First-principles data

Q: What does r2SCAN with semicore states give for an O atom (bonded to 2 In and 2 Zn at 1.85 to 2.36 Å) in amorphous In-Zn oxide (In:Zn = 1:1) (defect-free, quenched sample 7) (remark: such values missed their lab check; a learned potential made the glass)?
A: The electric quadrupole coupling constant C_Q of the O-17 nucleus is 2.64 MHz.

Q: What does r2SCAN with semicore states give for an O atom (bonded to 1 In and 2 Zn at 1.91 to 2.06 Å) in amorphous In-Ga-Zn oxide (In:Ga:Zn = 1:1:2) (defect-free, quenched sample 7) (remark: such values missed their lab check; a learned potential made the glass)?
A: The electric quadrupole coupling constant C_Q of the O-17 nucleus is 5.11 MHz.

Task: estimate the LAK on r2SCAN geometries result for an O atom (bonded to 2 In and 1 Ga; 3.78 Å from the defect) at interstitial H (charge -1; as a hydroxyl; nearest metals In at 2.6 Å, In at 2.6 Å, Ga at 2.8 Å, Ga at 2.9 Å and In at 2.9 Å) in amorphous In-Ga oxide (In:Ga = 2:1) (remark: such values missed their lab check; a learned potential made the glass; it may ionize in a larger cell; metals trap two of the electrons, and in HSE06 such forms are almost never as stable as charge +1; includes a lasting rearrangement of the glass).
Answer: electric quadrupole coupling constant C_Q of the O-17 nucleus 4.83 MHz

Q: What does HSE06 on r2SCAN geometries give for an O atom (bonded to 2 In and 2 Zn; 3.47 Å from the defect) at an O vacancy (charge 0; the missing O was bonded to 2 In, 1 Ga and 1 Zn; nearest metals In at 1.7 Å, Zn at 1.9 Å, Ga at 2.1 Å, In at 2.7 Å and Zn at 3.7 Å) in amorphous In-Ga-Zn oxide (In:Ga:Zn = 2:1:3) (remark: such values missed their lab check; a learned potential made the glass)?
A: The electric quadrupole coupling constant C_Q of the O-17 nucleus is 1.89 MHz.

Q: What does HSE06 on r2SCAN geometries give for an O atom (bonded to 3 Ga; 2.67 Å from the defect) at an O vacancy (charge +2; the missing O was bonded to 3 Ga; nearest metals Ga at 2.2 Å, Ga at 2.3 Å, Ga at 2.3 Å, Ga at 3.4 Å and In at 3.4 Å) in amorphous indium-gallium oxide (1:5 In:Ga) (remark: such values missed their lab check; a learned potential made the glass)?
A: The electric quadrupole coupling constant C_Q of the O-17 nucleus is 6.18 MHz.

Q: What does r2SCAN with semicore states give for an O atom (bonded to 4 In at 2.18 to 2.31 Å) in amorphous indium-gallium oxide (1:2 In:Ga) (defect-free quenched configuration #8) (remark: such values missed their lab check; a learned potential made the glass)?
A: The electric quadrupole coupling constant C_Q of the O-17 nucleus is 4.70 MHz.

Task: estimate the r2SCAN with semicore states result for an O atom (bonded to 1 In and 3 Zn at 2.01 to 2.13 Å) in amorphous indium-zinc oxide (1:3 In:Zn) (defect-free quenched configuration #5) (remark: such values missed their lab check; a learned potential made the glass; the sign means little, as η is near 1).
Answer: electric quadrupole coupling constant C_Q of the O-17 nucleus 1.29 MHz

Task: estimate the HSE06 on r2SCAN geometries result for an O atom (bonded to 2 In and 2 Ga; to 2 In and 1 Ga without the defect; 2.73 Å from the defect) at interstitial H (charge -1; as H on metal; nearest metals Zn at 1.8 Å, In at 1.8 Å, In at 2.7 Å, Zn at 3.3 Å and Zn at 3.3 Å) in a-InGaZnO (In:Ga:Zn = 3:2:1) (remark: such values missed their lab check; a learned potential made the glass; usually not the lowest form at this charge; the sign means little, as η is near 1).
Answer: electric quadrupole coupling constant C_Q of the O-17 nucleus 2.75 MHz

Q: What does r2SCAN meta-GGA give for an O atom (bonded to 1 In and 2 Ga; 2.51 Å from the defect) at an O vacancy holding one H (charge -1; as H on metal; the missing O was bonded to 1 In and 2 Ga; nearest metals In at 1.8 Å, Ga at 1.8 Å, Ga at 2.4 Å, Zn at 2.8 Å and In at 2.9 Å) in a-InGaZnO (In:Ga:Zn = 2:3:1) (remark: such values missed their lab check; a learned potential made the glass; metals trap two of the electrons, and in HSE06 such forms are almost never as stable as charge +1)?
A: The electric quadrupole coupling constant C_Q of the O-17 nucleus is 4.54 MHz and the asymmetry ηQ of the quadrupole coupling tensor is 0.88.

Task: estimate the r2SCAN meta-GGA result for an O atom (bonded to 4 In; 3.34 Å from the defect) at interstitial H (charge -1; as a hydroxyl; nearest metals In at 2.6 Å, In at 2.7 Å, In at 2.7 Å, In at 2.9 Å and In at 2.9 Å) in a-In2O3 (remark: such values missed their lab check; a learned potential made the glass; metals trap two of the electrons, and in HSE06 such forms are almost never as stable as charge +1; includes a lasting rearrangement of the glass).
Answer: electric quadrupole coupling constant C_Q of the O-17 nucleus 2.18 MHz and asymmetry ηQ of the quadrupole coupling tensor 0.25

Q: What does r2SCAN meta-GGA give for an O atom (bonded to 3 In and 1 Ga; to 2 In and 2 Ga without the defect; 2.82 Å from the defect) at interstitial H (charge -1; as a hydroxyl; nearest metals Ga at 2.3 Å, In at 2.6 Å, In at 2.8 Å, Ga at 3.0 Å and In at 3.3 Å) in amorphous indium-gallium oxide (3:1 In:Ga) (remark: such values missed their lab check; a learned potential made the glass; the structure isn't a minimum in HSE06; it may ionize in a larger cell; metals trap two of the electrons, and in HSE06 such forms are almost never as stable as charge +1; includes a lasting rearrangement of the glass)?
A: The electric quadrupole coupling constant C_Q of the O-17 nucleus is -3.46 MHz and the asymmetry ηQ of the quadrupole coupling tensor is 0.27.

Q: What does HSE06 on r2SCAN geometries give for an O atom (bonded to 1 In and 2 Ga; 3.94 Å from the defect) at interstitial H (charge -1; as H on metal; nearest metals In at 1.9 Å, In at 2.1 Å, Ga at 2.8 Å, In at 3.0 Å and Ga at 3.0 Å) in a-InGaZnO (In:Ga:Zn = 1:4:1) (remark: such values missed their lab check; a learned potential made the glass; usually not the lowest form at this charge)?
A: The electric quadrupole coupling constant C_Q of the O-17 nucleus is 6.23 MHz.

Task: estimate the HSE06 on r2SCAN geometries result for an O atom (bonded to 1 In, 1 Ga and 1 Zn; to 2 In, 1 Ga and 1 Zn without the defect; 1.78 Å from the defect) at interstitial H (charge -1; as a hydroxyl; nearest metals Zn at 2.5 Å, Zn at 2.6 Å, In at 2.7 Å, In at 2.8 Å and In at 3.1 Å) in a-InGaZnO (In:Ga:Zn = 1:3:6) (remark: such values missed their lab check; a learned potential made the glass; metals trap two of the electrons, and in HSE06 such forms are almost never as stable as charge +1).
Answer: electric quadrupole coupling constant C_Q of the O-17 nucleus 3.99 MHz

Task: estimate the r2SCAN meta-GGA result for an O atom (bonded to 3 In; 3.51 Å from the defect) at interstitial H (charge +1; as a hydroxyl; nearest metals Zn at 2.3 Å, Zn at 2.3 Å, In at 2.5 Å, In at 2.6 Å and In at 2.7 Å) in amorphous indium-zinc oxide (5:1 In:Zn) (remark: such values missed their lab check; a learned potential made the glass; the sign means little, as η is near 1).
Answer: electric quadrupole coupling constant C_Q of the O-17 nucleus 4.39 MHz and asymmetry ηQ of the quadrupole coupling tensor 0.97

Task: estimate the LAK on r2SCAN geometries result for an O atom (bonded to 3 Ga; 3.46 Å from the defect) at interstitial H (charge +1; as a hydroxyl; nearest metals Ga at 2.4 Å, Ga at 2.5 Å, Ga at 2.5 Å, Zn at 3.0 Å and Ga at 3.1 Å) in amorphous Ga-Zn oxide (Ga:Zn = 5:1) (remark: such values missed their lab check; a learned potential made the glass).
Answer: electric quadrupole coupling constant C_Q of the O-17 nucleus 6.05 MHz

Q: What does r2SCAN meta-GGA give for an O atom (bonded to 2 In and 1 Ga; 3.38 Å from the defect) at an O vacancy with one H 2.2 Å away (charge -1; as H on metal; the missing O was bonded to 1 In, 1 Ga and 1 Zn; the metals nearest to the vacant site are In at 1.6 Å, Ga at 1.7 Å, Zn at 2.5 Å, Zn at 2.7 Å and Ga at 3.7 Å) in a-InGaZnO4 (remark: such values missed their lab check; a learned potential made the glass; metals trap two of the electrons, and in HSE06 such forms are almost never as stable as charge +1)?
A: The electric quadrupole coupling constant C_Q of the O-17 nucleus is 5.67 MHz and the asymmetry ηQ of the quadrupole coupling tensor is 0.65.

Task: estimate the LAK on r2SCAN geometries result for an O atom (neighbours Ga at 1.83 Å (which has 4 O), Ga at 1.87 Å (4 O), Zn at 1.94 Å (3 O); 2.61 Å from the defect) at interstitial H (charge -1; as H on metal; nearest metals Zn at 1.6 Å, Zn at 1.7 Å, Zn at 2.8 Å, Ga at 3.0 Å and Zn at 3.1 Å) in amorphous Ga-Zn oxide (Ga:Zn = 2:1) (remark: such values missed their lab check; a learned potential made the glass; usually not the lowest form at this charge).
Answer: electric quadrupole coupling constant C_Q of the O-17 nucleus 4.92 MHz and asymmetry ηQ of the quadrupole coupling tensor 0.23

Q: What does LAK on r2SCAN geometries give for an O atom (bonded to 1 In, 1 Ga and 1 Zn; to 1 In, 1 Ga and 2 Zn without the defect; 2.10 Å from the defect) at an O vacancy with one H 3.8 Å away (charge -1; as H on metal; the missing O was bonded to 1 In, 1 Ga and 2 Zn; the metals nearest to the vacant site are Zn at 1.6 Å, In at 1.6 Å, Zn at 2.1 Å, Zn at 2.4 Å and Ga at 2.9 Å) in amorphous In-Ga-Zn oxide (In:Ga:Zn = 1:1:4) (remark: such values missed their lab check; a learned potential made the glass; it may ionize in a larger cell; metals trap two of the electrons, and in HSE06 such forms are almost never as stable as charge +1)?
A: The electric quadrupole coupling constant C_Q of the O-17 nucleus is 3.24 MHz.

Task: estimate the LAK on r2SCAN geometries result for an O atom (bonded to 2 Ga and 1 Zn; 3.46 Å from the defect) at an O vacancy with one H 3.8 Å away (charge -1; as H on metal; the missing O was bonded to 3 Ga; the metals nearest to the vacant site are Ga at 1.4 Å, In at 2.1 Å, Zn at 2.4 Å, Ga at 3.3 Å and Ga at 3.4 Å) in amorphous In-Ga-Zn oxide (In:Ga:Zn = 1:3:2) (remark: such values missed their lab check; a learned potential made the glass; metals trap two of the electrons, and in HSE06 such forms are almost never as stable as charge +1).
Answer: electric quadrupole coupling constant C_Q of the O-17 nucleus 5.14 MHz

Q: What does LAK on r2SCAN geometries give for an O atom (bonded to 3 Ga; 3.63 Å from the defect) at interstitial H (charge +1; as a hydroxyl; nearest metals Ga at 2.3 Å, Ga at 2.4 Å, Ga at 2.7 Å, Ga at 2.7 Å and Ga at 3.0 Å) in a-Ga2O3 (remark: such values missed their lab check; a learned potential made the glass)?
A: The electric quadrupole coupling constant C_Q of the O-17 nucleus is 4.53 MHz.

Task: estimate the r2SCAN meta-GGA result for an O atom (bonded to 3 Ga and 1 Zn; 2.91 Å from the defect) at an O vacancy with one H 3.9 Å away (charge -1; as H on metal; the missing O was bonded to 1 In and 2 Ga; the metals nearest to the vacant site are In at 1.4 Å, Ga at 1.7 Å, Zn at 2.2 Å, Ga at 2.8 Å and Zn at 3.6 Å) in a-InGaZnO (In:Ga:Zn = 1:2:1) (remark: such values missed their lab check; a learned potential made the glass; metals trap two of the electrons, and in HSE06 such forms are almost never as stable as charge +1).
Answer: electric quadrupole coupling constant C_Q of the O-17 nucleus 2.38 MHz and asymmetry ηQ of the quadrupole coupling tensor 0.68

Task: estimate the HSE06 on r2SCAN geometries result for an O atom (bonded to 3 In; 3.99 Å from the defect) at interstitial H (charge -1; as a hydroxyl; nearest metals Zn at 2.6 Å, In at 2.9 Å, In at 2.9 Å, Ga at 3.0 Å and In at 3.1 Å) in a-InGaZnO (In:Ga:Zn = 3:1:1) (remark: such values missed their lab check; a learned potential made the glass; it may ionize in a larger cell; metals trap two of the electrons, and in HSE06 such forms are almost never as stable as charge +1).
Answer: electric quadrupole coupling constant C_Q of the O-17 nucleus 3.92 MHz

Q: What does r2SCAN with semicore states give for an O atom (bonded to 4 Zn at 1.97 to 2.15 Å) in amorphous indium-zinc oxide (1:5 In:Zn) (defect-free quenched configuration #3) (remark: such values missed their lab check; a learned potential made the glass)?
A: The electric quadrupole coupling constant C_Q of the O-17 nucleus is -3.10 MHz.

Q: What does r2SCAN with semicore states give for an O atom (bonded to 3 In and 1 Zn at 2.04 to 2.28 Å) (the lower in coupling of 2 such) in amorphous indium-zinc oxide (2:1 In:Zn) (defect-free quenched configuration #7) (remark: such values missed their lab check; a learned potential made the glass)?
A: The electric quadrupole coupling constant C_Q of the O-17 nucleus is -1.33 MHz.

Q: What does r2SCAN meta-GGA give for an O atom (bonded to 4 In; 2.88 Å from the defect) at an O vacancy holding one H (charge +1; as H on metal; the missing O was bonded to 4 In; nearest metals In at 2.0 Å, In at 2.0 Å, In at 2.3 Å, In at 3.6 Å and In at 3.6 Å) in amorphous In-Ga-Zn oxide (In:Ga:Zn = 5:1:3) (remark: such values missed their lab check; a learned potential made the glass)?
A: The electric quadrupole coupling constant C_Q of the O-17 nucleus is 3.43 MHz and the asymmetry ηQ of the quadrupole coupling tensor is 0.36.

Task: estimate the LAK on r2SCAN geometries result for an O atom (bonded to 1 Ga and 3 Zn; 2.63 Å from the defect) at an O vacancy with one H 2.1 Å away (charge -1; as H on metal; the missing O was bonded to 1 Ga and 2 Zn; the metals nearest to the vacant site are Ga at 1.4 Å, Zn at 1.7 Å, Zn at 1.7 Å, Zn at 2.9 Å and Ga at 3.2 Å) in amorphous gallium-zinc oxide (1:5 Ga:Zn) (remark: such values missed their lab check; a learned potential made the glass; metals trap two of the electrons, and in HSE06 such forms are almost never as stable as charge +1).
Answer: electric quadrupole coupling constant C_Q of the O-17 nucleus -3.47 MHz

Q: What does r2SCAN with semicore states give for an O atom (bonded to 3 In at 2.06 to 2.10 Å) in a-InGaZnO (In:Ga:Zn = 4:1:1) (defect-free quenched configuration #6) (remark: such values missed their lab check; a learned potential made the glass)?
A: The electric quadrupole coupling constant C_Q of the O-17 nucleus is 4.88 MHz.

Q: What does r2SCAN meta-GGA give for an O atom (bonded to 1 In, 1 Ga and 1 Zn; 2.74 Å from the defect) at an O vacancy holding one H (charge -1; as H on metal; the missing O was bonded to 4 Zn; nearest metals Zn at 1.8 Å, Zn at 1.9 Å, Zn at 2.1 Å, Zn at 2.1 Å and Ga at 3.5 Å) in a-InGaZnO (In:Ga:Zn = 5:1:6) (remark: such values missed their lab check; a learned potential made the glass; it may ionize in a larger cell; metals trap two of the electrons, and in HSE06 such forms are almost never as stable as charge +1)?
A: The electric quadrupole coupling constant C_Q of the O-17 nucleus is 4.05 MHz and the asymmetry ηQ of the quadrupole coupling tensor is 0.44.

Task: estimate the HSE06 on r2SCAN geometries result for an O atom (bonded to 1 In and 2 Ga; 2.38 Å from the defect) at interstitial H (charge -1; as H on metal; nearest metals Ga at 1.8 Å, In at 1.9 Å, In at 3.0 Å, In at 3.6 Å and In at 3.7 Å) in amorphous In-Ga oxide (In:Ga = 1:1) (remark: such values missed their lab check; a learned potential made the glass; usually not the lowest form at this charge; includes a lasting rearrangement of the glass).
Answer: electric quadrupole coupling constant C_Q of the O-17 nucleus 6.74 MHz

Task: estimate the LAK on r2SCAN geometries result for an O atom (bonded to 4 In; 3.23 Å from the defect) at an O vacancy holding two H (charge 0; as two H on metals; the missing O was bonded to 3 In and 1 Ga; nearest metals Ga at 1.8 Å, In at 2.3 Å, In at 2.4 Å, In at 2.5 Å and In at 3.6 Å) in a-InGaZnO (In:Ga:Zn = 10:1:1) (remark: such values missed their lab check; a learned potential made the glass; includes a lasting rearrangement of the glass).
Answer: electric quadrupole coupling constant C_Q of the O-17 nucleus -0.68 MHz

Task: estimate the HSE06 on r2SCAN geometries result for an O atom (neighbours Zn at 1.95 Å (which has 4 O), In at 2.13 Å (5 O), In at 2.16 Å (5 O), In at 2.17 Å (6 O); 2.59 Å from the defect) at an O vacancy (charge 0; the missing O was bonded to 4 In; nearest metals In at 2.0 Å, In at 2.1 Å, In at 2.2 Å, In at 2.6 Å and Ga at 3.5 Å) in a-InGaZnO (In:Ga:Zn = 3:1:2) (remark: such values missed their lab check; a learned potential made the glass; includes a lasting rearrangement of the glass).
Answer: electric quadrupole coupling constant C_Q of the O-17 nucleus 2.22 MHz and asymmetry ηQ of the quadrupole coupling tensor 0.72